Calculations on CaC$_{2}$As$_{2}$ (space group P$\bar{1}$) with r2SCAN yield a computed band gap E$_{g}$ of 0.0 eV.

Calculations on MgScHfTiO$_{6}$ (space group R3) with HSE06 yield a computed band gap E$_{g}$ of 2.5 eV.

Calculations on K$_{3}$Na(SeS)(CO$_{3}$) (space group P1) with HSE06 yield a computed band gap E$_{g}$ of 2.9 eV.

Calculations on TiSb2O7 (space group P21/c) (no spin) with r²SCAN+rVV10 yield a computed band gap E$_{g}$ of 1.6 eV.

Calculations on IrO$_{3}$F (space group P2$_{1}$/c) with r²SCAN+rVV10 yield a computed band gap E$_{g}$ of 0.0 eV.

With HSE06, we obtain for Rb3Fe2GaO6 (space group P21) a computed band gap E$_{g}$ of 4.4 eV.

With HSE06, we obtain for LuB3O6 (space group Pca21) a computed band gap E$_{g}$ of 7.7 eV.

With r²SCAN+U, we obtain for KMn3Fe2O8(OH)3 (space group P63/m) a computed band gap E$_{g}$ of 2.0 eV.

Calculations on strontium dioxide (space group C2) with DD-RSH-CAM with spin-orbit coupling yield a computed band gap E$_{g}$ of 3.3 eV.

Calculations on RhVO4 (space group P-1) with HSE06 yield a computed band gap E$_{g}$ of 1.0 eV.

Calculations on YPSe3 (space group Pna21) with r²SCAN+rVV10 yield a computed band gap E$_{g}$ of 1.7 eV.

With HSE06, we obtain for Li$_{5}$MgSbTe$_{2}$ (space group P$\bar{3}$m1) a computed band gap E$_{g}$ of 2.0 eV.

Experimentally, Al2O3 (R-3c) has a band gap of 9.0 eV (α (corundum), approximate value). Calculations on alpha-aluminum(III) oxide (space group R$\bar{3}$c) with HSE06 yield a computed band gap E$_{g}$ of 8.2 eV.

Calculations on YCu3O6 (space group C2/m) with r2SCAN yield a computed band gap E$_{g}$ of 0.9 eV.

With r²SCAN0, we obtain for Li2Ca2NdLuF12 (space group P3) (remark: 4f levels left out) a computed band gap E$_{g}$ of 11.7 eV.

Experiment gives Ti2O3 (corundum) a band gap of 0.1 eV (approximate, low-temperature semiconducting phase). Calculations on Ti2O3 (space group I-42d) with r²SCAN+U yield a computed band gap E$_{g}$ of 0.5 eV.

Calculations on Zn$_{2}$ZrGeN$_{4}$ (space group Cc) with r2SCAN yield a computed band gap E$_{g}$ of 2.1 eV.

Calculations on KTlBiF$_{6}$ (space group P2$_{1}$/c) (start: HSE06) with GW (G0W0@HSE06) yield a computed band gap E$_{g}$ of 5.0 eV.

With an optimally tuned hybrid with spin-orbit coupling, we obtain for In$_{2}$Se$_{2}$S (space group Cc) a computed band gap E$_{g}$ of 2.2 eV.

With HSE06, we obtain for Li$_{5}$Al$_{2}$CrNb$_{2}$O$_{10}$ (space group R$\bar{3}$m) a computed band gap E$_{g}$ of 2.8 eV.

Calculations on HgW$_{3}$O$_{9}$ (space group P6$_{3}$cm) with HSE06 yield a computed band gap E$_{g}$ of 0.9 eV.

Calculations on BaLa$_{2}$SnTe$_{2}$ (space group Pmmn) with r2SCAN yield a computed band gap E$_{g}$ of 0.0 eV.

With r2SCAN, we obtain for Ti$_{2}$GaSi (space group P2$_{1}$) a computed band gap E$_{g}$ of 0.0 eV.

With r²SCAN+rVV10, we obtain for HgGeMoBr6 (space group P-1) a computed band gap E$_{g}$ of 2.1 eV.